Computed values

HSE06-D3(BJ)//r2SCAN+rVV10 run on amorphous SiO₂ with 4.1 × 10¹⁴ F atoms/cm², etch step (*O)SiF3 + CHF3(g) → *OCHF2 + SiF4(g) (CHF3 breaking the last Si-O back bond; once the site has reacted with 1 HF), initial coordination shell of the reacting Si: 3 F at 1.56, 1.57 and 1.57 Å plus 1 O at 1.61 Å, scissile bond 1.61 Å, supercell area 1.45 nm² (remark: not checked against measurements; one patch of a glass that a learned potential made; one site of one small amorphous model; the surface is metastable, as it has a lower form) finished: binding energy of the reactant to the surface (negative if bound) = -0.15 eV, E(separated products) − E(separated reactants) = 0.02 eV, ΔEr for the most favorable site identified (isolated reactants → isolated products) = -0.01 eV, ΔE_rxn from isolated reactants to adsorbed products (before desorption) = -0.18 eV, desorption energy of the gas-phase product = 0.21 eV
RPBE//r2SCAN+rVV10 run on otherwise H-covered Si(001)-2×1 with rebonded SB steps, reaction AsCl3(g) → AsCl2* + Cl* (dissociative adsorption) at two neighbouring rebonded atoms at a step's foot (bare Si and bare Si), 4.73 nm² cell (remark: not checked against measurements) finished: binding energy before reaction (negative if bound) = -0.49 eV, overall reaction energy, from the separated reactants to the product = -2.46 eV